A Pd substitutional (Pd(C)) in cubic diamond (C) (charge 0, spin 1, about C3v symmetry, nucleus: C with 3 C at 1.50 to 1.51 Å and 1 Pd at 1.85 Å, 1.85 Å from the atom with the most spin) was studied in PBEsol on HSE06 geometries, where its ¹³C isotropic hyperfine parameter a_iso equals -3.31 MHz, its axial component b of the carbon-13 hyperfine tensor (A∥ = a + 2b) equals -0.58 MHz and its Voronoi atomic spin population ρ equals 0.006 electrons. A Re-for-Si substitution (Re(Si)) in 4H-SiC (4H polytype, charge 0, spin 1/2, on the hexagonal site of Si, about Cs symmetry, nucleus: C with 3 Si at 1.86 to 1.87 Å and 1 Re at 2.01 Å, 2.01 Å from the atom with the most spin) was studied in PBEsol on HSE06 geometries (remark: a mean over unlike nuclei or directions), where its ¹³C isotropic hyperfine parameter a_iso equals -8.49 MHz, its axial component b of the carbon-13 hyperfine tensor (A∥ = a + 2b) equals 3.00 MHz and its Voronoi atomic spin population ρ equals 0.043 electrons.